At the r2SCAN+rVV10 level, AgBO2 in I-42d shows a lowest optical phonon at the zone centre (negative if imaginary) of 108.8 cm⁻¹, a mean lattice thermal conductivity at 300 K of 9.227 W/(m K), a lattice thermal conductivity across the c axis at 300 K of 9.428 W/(m K), a lattice thermal conductivity along the c axis at 300 K of 8.823 W/(m K) and a mean lattice thermal conductivity at 300 K with a single isotope of each element of 9.335 W/(m K).
At the MACE-MPA-0 (machine-learned potential) level, Si4Ti3Zr in Cm (uniaxial strain ∥ [100]: +2%) shows a lowest optical phonon at the zone centre (negative if imaginary) of 128.5 cm⁻¹.